In1 Mg3 [P63/mmc]; DFT-r2SCAN; formation energy per atom: -0.11 eV atom⁻¹